Computed values

At the harmonic transition-state theory on RPBE//rev-vdW-DF2 level, the reaction Ni(iPr-amd)2* → Ni(CH3CH(CH2)NC(CH3)NCH(CH3)CH3)(iPr-amd)* + H* on Al/Ni-terminated NiAl(110) precovered with 2.4 CH3 per nm² (1.64 nm² cell, iPr-amd: N,N'-diisopropylacetamidinate) (remark: any barrier to entering the layer is left out; may be too fast, as any rise to the separated fragments isn't counted) shows a log10 of the unblocked reaction probability per gas-surface encounter at 300 °C (no blocking by the layer) of -35.0.
According to LAK on r²SCAN geometries, a Zn atom (bonded to 4 O; 2.89 Å from the defect) at an O vacancy holding one H (charge -1; as H on metal; the missing O was bonded to 1 Ga and 3 Zn; nearest metals Zn at 1.4 Å, Zn at 1.4 Å, Zn at 1.6 Å, Zn at 3.4 Å and Zn at 3.4 Å) in amorphous In-Ga-Zn oxide (In:Ga:Zn = 1:3:6) (remark: such values missed their lab check; a learned potential made the glass; metals trap two of the electrons, and in HSE06 such forms are almost never as stable as charge +1; the sign means little, as η is near 1) has a C_Q(⁶⁷Zn) of 35.9 MHz.
At the HSE06 hybrid DFT level, interstitial Cl in amorphous In-Zn-O with an In/Zn atomic ratio of 5/1 (at a site where it rests at charge -1 as a chloride ion, with Cl bonded to In at 2.45 Å, In at 2.56 Å, Fermi level at the conduction band minimum, against ½Cl2) (remark: a learned potential made the glass; not checked against measurements; one site in one model) shows an E^f (q = -1) of -0.27 eV.
According to r²SCAN on r²SCAN+rVV10 geometries, a free-standing (110) film of 6 cation layers cut from tetragonal (P42/nmc) ZrO2 (indexed on a 3.6 × 3.6 × 5.2 Å cell, bare) (remark: not checked against measurements; it may have no barrier to the lower form; only metastable) has a γ_surf (mean of both faces) of 1.87 J/m2, an excess energy over the monoclinic bulk crystal (space group P21/c) of 595.5 meV per cation and an absolute value of the vacuum-level discontinuity across the film of 0.01 eV.
At the HISS level, a Si dangling bond (backed by three Si, a centre of the Pb family) near the interface of interface between SiO2 and Si(110) (0.7 Å into the Si from interface 2, total charge 0, reaction: Si• + H2 → Si-H + H) (remark: one path at one site in one model; the bonds that change differ from those named; the released atom ends up bonded, not free; the same calculation in HSE06 missed its lab check) shows an EIS relative to neutral DB + H2(g) of 0.46 eV, an ETS relative to neutral DB + H2(g) of 1.54 eV, an EFS − E(DB⁰) − E(H2, gas) of 0.90 eV and a reaction energy from isolated reactants to isolated products of 1.10 eV.
According to r²SCAN+rVV10, SiMe3F adsorbed on fluorinated monoclinic HfO2(-111), with 18.3 F per nm² (coverage 0.76 per nm², intact) (remark: the surface is metastable, as it has a lower form; a bond of the surface opens) has a deformation energy of the surface of 0.46 eV, an adsorbate strain energy (distortion/interaction analysis) of 0.15 eV, an interaction energy of the deformed adsorbate and surface of -1.74 eV and a change in nonlocal dispersion energy on adsorption of -0.40 eV.
According to DFT (PBEsol), interstitial Rh in CoSi2 (Fm-3m) (remark: not checked against measurements) has a ΔEf relative to the most stable Rh site (Co-rich limit set by E_f = 0 for a native defect) of 0.11 eV, a ΔEf relative to the most stable Rh site (Si-rich limit set by E_f = 0 for a native defect) of 0.97 eV and a formation energy relative to the most stable Rh site, at the midpoint of the chemical potential range of 0.54 eV.
According to HSE06 hybrid DFT, the complex formed by substitutional Sn and substitutional In in Si (charge 0, spin 1/2, about C3v symmetry, nucleus: Si with 4 Si at 2.34 to 2.36 Å, 6.14 Å from the atom with the most spin, mean of 3 alike) has a Voronoi spin population of the atom of 0.027 electrons, a s-orbital spin population in the atom's PAW sphere of 0.001 electrons, a PAW-sphere p spin population of the atom of 0.011 electrons and a d-projected spin magnetization within the atom's PAW sphere of 0.001 electrons.
According to PBEsol on r²SCAN+rVV10 geometries, the anatase phase of TiO2 ((001) film clamped to the lattice of CaRuO3, space group I41/amd, the ideal anatase cell's axes a ≤ b) (remark: not checked against measurements) has a mean Born dynamical charge of titanium in the a direction of 6.53 e, an average Born dynamical charge of Ti along b of 6.53 e, a mean Born effective charge Z*cc of Ti of 5.82 e, a mean Born dynamical charge of oxygen in the a direction of -3.26 e, an average Born dynamical charge of O along b of -3.26 e and a mean Born effective charge Z*cc of O of -2.91 e.
At the r²SCAN+rVV10 level, a 6-atom Cu cluster on bare β-Si3N4(0001) (lowest flat-lying form) (remark: the surface is metastable, as it has a lower form) shows a shortest Cu-Cu bond length in the cluster of 2.34 angstrom, a shortest distance to a surface N atom of 1.95 angstrom, a net atomic charge summed over the cluster, Bader method of 1.41 e, a sum of the Hirshfeld spin moments of the cluster atoms of 0.0 μB and an adhesion energy relative to the free cluster frozen in its supported geometry (positive = bound) of 13.54 eV.
According to rev-vdW-DF2, the band of the symmetric N-C stretch of CH3 bonded to N (mixed with the rock of CH3 bonded to N; one mode per cell) at the reacting site before the step NMe2* + H* → HNMe2 (earlier: HNMe2 dissociates at a bond to H) on bare Ru(0001) (1.0 nm² cell) has a bond length averaged over the stretching bonds of 1.468 angstrom.
According to ωB97M-V//ωB97X-D3(BJ), the gas-phase EI fragmentation pathway B2Br4 + e⁻ → BBr2BBr + Br⁺ + 2e⁻ (parent molecule: diboron tetrabromide) (remark: not checked against measurements) has a thermodynamic threshold energy at 0 K of 15.53 eV.
According to r2SCAN meta-GGA, a substitutional O impurity at the C site in 4H-SiC (on the quasi-cubic site of C, net spin 1 μB at charge +1 and 0 μB at charge 0, in a metastable form at charge +1) (remark: this method missed its lab check) has a charge-state transition level (0/+) referenced to the VBM of 1.95 eV and a charge-state transition level (0/+) under the CBM of 0.65 eV.
At the transition-state theory on optB88-vdW//r²SCAN+rVV10 level, the reaction [C4H7O]* + Hf(NMe2)4 → NMe2* + [C4H7O]Hf(NMe2)3* (Hf(NMe2)4 = tetrakis(dimethylamido)hafnium) at a full inhibitor layer of butanal (bound by butanal → C4H7O* + ½ H2; 5.6 per nm²), less one molecule per cell, on bare TiN(100) slab (1.78 nm² cell, gas at 10 Pa) (remark: not checked against measurements; an unconfirmed saddle; the product can fall back, so it assumes a further step that takes 1 s; with estimated vibrations) shows a log10 of the net rate per site in s⁻¹ at 150 °C, for this reaction in the absence of competing ones of -27.3, a log10 of the net rate per site in s⁻¹ at 250 °C, for this reaction in the absence of competing ones of -26.1 and a log10 of the net rate per site in s⁻¹ at 350 °C, for this reaction in the absence of competing ones of -25.3.
According to HSE06 (partly with r²SCAN force constants) + T-matrix and Boltzmann transport, a substitutional C impurity at the Ga site in GaAs (charge -1, no free-carrier scattering) (remark: the same calculation in r2SCAN missed its lab check on dopants that give free carriers; the defect's scattering is probably a little low; from a small supercell, whose images affect the defect strongly; the force constants are rough) has a defect density required to reduce the lattice thermal conductivity by 10% at 300 K of 7.4e+18 cm^-3 and a defect density required to reduce the lattice thermal conductivity by 50% at 300 K of 9.6e+19 cm^-3.
According to ωB97M-V without VV10//ωB97X-D3(BJ), gaseous ZrMeCl2 (name: dichloro(methyl)zirconium) has an electric dipole moment of 1.45 D.
At the HSE06 hybrid DFT level, self-trapped holes (a peroxide at charge +2) in amorphous In-Ga-Zn oxide (In:Ga:Zn = 2:1:2) (on atoms within a few Å of an O site at the top of the valence band, originally bonded to Zn at 1.85 Å, Zn at 1.90 Å, In at 2.11 Å, Fermi level at the conduction band minimum, against the perfect film) (remark: a learned potential made the glass; not checked against measurements, and a related check on crystals missed; one site in one model) shows an E^f (q = +2) of 2.44 eV.
At the rev-vdW-DF2//r²SCAN+rVV10 level, the reaction [C3H8N]* + Hf(NMe2)4 → NMe2* + [C3H8N]Hf(NMe2)3* (Hf(NMe2)4 = tetrakis(dimethylamido)hafnium) at a full inhibitor layer of trimethylamine (bound by NMe3 → C3H8N* + ½ H2; 3.4 per nm²), less one molecule per cell, on clean (110) surface of tungsten (1.48 nm² cell) (remark: not checked against measurements; an unconfirmed saddle) shows a TS energy relative to separated reactants of 1.24 eV and a reaction barrier from the adsorbed state of 1.97 eV.
At the HSE06 hybrid DFT level, L12 ScPt3 (Pm-3m, cubic) (r2SCAN structure) shows an average Fermi velocity of 5.91 ×10⁵ m/s.
According to rev-vdW-DF2, a layer of atomic fluorine adsorbed on silicon-terminated TiSi(210) (cell axes ordered b < c < a) (0.97 nm² cell) (remark: lies above a mixture of thinner and denser layers in rev-vdW-DF2) has a work function at a coverage of 12.3 per nm² of 5.10 eV and an average Bader charge per adsorbate at a coverage of 12.3 nm⁻² of -0.83 e.
According to r²SCAN-D4//ωB97X-D3(BJ), gaseous CF3SH (name: trifluoromethanethiol) has an IP_ad of 10.42 eV.
At the r2SCAN meta-GGA level, a freestanding 3.13 nm thick membrane with (001) surface orientation, made of MoSi2 (I4/mmm, tetragonal) (24 atomic layers, both faces Si-terminated and cut 1.29 Å above the next Mo layer) (remark: this method missed its lab check on elements' work functions) shows a work function of 4.60 eV.
At the PBE0-D3(BJ)//ωB97X-D3(BJ) level, Cl atom loss from gaseous AlCl2(NiPr2) to form AlCl(NiPr2) (remark: not checked against measurements) shows an energy required to break the bond at T = 0 K of 4.97 eV.
At the LAK on r²SCAN geometries level, an O atom (bonded to 1 In, 1 Ga and 1 Zn at 1.85 to 2.17 Å) in amorphous InGaZnO4 of low density (5.24 g/cm³) (defect-free, quenched sample 8) (remark: such values missed their lab check; a learned potential made the glass) shows a nuclear quadrupole coupling constant C_Q of ¹⁷O of 4.16 MHz.